First-principles data

4H-SiC (P63mc), O on C's site, 4H polytype, charge +1, spin 1/2, on the hexagonal site of C, about Cs symmetry, nucleus: C with 4 Si at 1.88 to 1.89 Å, 4.59 Å from the atom with the most spin by DD-PBE0 on HSE06 geometries → isotropic HFCC for ¹³C 16.8 MHz, dipolar ¹³C hyperfine coupling constant T (A∥ = a_iso + 2T) 1.63 MHz, atomic spin population (Voronoi partitioning) 0.017 electrons
carbon (Fd-3m), v_C-As_C, charge 0, spin 1/2, about C2h symmetry, nucleus: C with 4 C at 1.54 to 1.56 Å, 1.54 Å from the atom with the most spin, mean of 4 alike by HSE06 → isotropic HFCC for ¹³C -6.00 MHz, dipolar ¹³C hyperfine coupling constant T (A∥ = a_iso + 2T) 0.69 MHz, atomic spin population (Voronoi partitioning) 0.000 electrons, s-projected spin magnetization within the atom's PAW sphere -0.001 electrons, p contribution to the site's PAW-sphere spin magnetisation -0.002 electrons
diamond cubic Si (Fd-3m), C on Si's site next to interstitial C, charge -1, spin 1/2, about C2v symmetry, nucleus: C with 1 C at 1.44 Å and 2 Si at 1.89 Å, part of the defect and with the most spin by HSE06 → isotropic HFCC for ¹³C 69.0 MHz, dipolar ¹³C hyperfine coupling constant T (A∥ = a_iso + 2T) 54.3 MHz, atomic spin population (Voronoi partitioning) 0.603 electrons, s-projected spin magnetization within the atom's PAW sphere 0.020 electrons, p contribution to the site's PAW-sphere spin magnetisation 0.303 electrons
low quartz (silicon dioxide), C_O-C_O, charge -1, spin 1/2, about C1 symmetry, nucleus: C with 1 C at 1.48 Å and 2 Si at 1.80 to 1.82 Å, part of the defect, 1.48 Å from the atom with the most spin by PBEsol on HSE06 geometries → isotropic HFCC for ¹³C 13.9 MHz, dipolar ¹³C hyperfine coupling constant T (A∥ = a_iso + 2T) 30.6 MHz, atomic spin population (Voronoi partitioning) 0.350 electrons
beta-trisilicon tetranitride (P6_3/m), C_Si center, charge -3, spin 1/2, about C1 symmetry, nucleus: C with 2 N at 1.45 Å and 1 Si at 1.94 Å, part of the defect and with the most spin by r2SCAN on HSE06 geometries (remark: this charge is never the stable one; in a test radical the isotropic part was over 25% off the all-electron value) → isotropic HFCC for ¹³C 262 MHz, dipolar ¹³C hyperfine coupling constant T (A∥ = a_iso + 2T) 78.6 MHz
wurtzite AlN (P63mc), interstitial C, charge +3, spin 1/2, about C3v symmetry, nucleus: C with 3 N at 1.46 to 1.47 Å and 3 Al at 2.24 to 2.25 Å, part of the defect and with the most spin by PBEsol on HSE06 geometries (remark: this charge is never the stable one; a lower, rearranged state exists) → isotropic HFCC for ¹³C 241 MHz, dipolar ¹³C hyperfine coupling constant T (A∥ = a_iso + 2T) 49.6 MHz, atomic spin population (Voronoi partitioning) 0.453 electrons